Formula  Symmetry  Method  Result
AlCuPtRu  P4₂/mmc, #131  DFT (PBEsol)  c13 188.1 GPa; c33 302.5 GPa; c44 133.3 GPa; largest local spin magnetic moment μ_spin 0.308 μB; VRH Poisson's ratio 0.328; longitudinal sound velocity vl (polycrystalline) 5.299 km/s
CsCuTe  P6₃/mmc, #194  BEEF-vdW  c13 8.30 GPa; c33 37.24 GPa; c44 11.43 GPa; VRH Poisson's ratio 0.235; longitudinal sound velocity vl (polycrystalline) 2.960 km/s; isotropic aggregate VS 1.741 km/s
CdO₂Rb₂  I4/mmm, #139  DFT (PBEsol)  c13 22.22 GPa; c33 78.05 GPa; c44 8.77 GPa; VRH Poisson's ratio 0.310; longitudinal sound velocity vl (polycrystalline) 3.180 km/s; isotropic aggregate VS 1.668 km/s
RbMgSb  P4/nmm  DFT-LDA  c13 16.04 GPa; c33 38.55 GPa; c44 9.75 GPa; VRH Poisson's ratio 0.262; longitudinal sound velocity vl (polycrystalline) 3.362 km/s; isotropic aggregate VS 1.911 km/s